Calculated properties

Si2ON2 (space group Cmc21), Ti on Si's site | G0W0 from r2SCAN + r2SCAN relaxation energies (remark: less sure for a partly filled d or f shell; an unsure finite-size correction; a charge may not be stable; the host's gap may be too narrow; not converged with the cell's size; not checked against measurements) | transition level above valence band (-2/-3): 6.85 eV
interstitial Pb in amorphous Al2O3, mean over cells' lowest sites | HSE06 on r2SCAN geometries (remark: not checked against measurements; a learned potential made the glass; charge or spin leaves the guest in some cells) | transition level above valence band (+2/0): 3.73 eV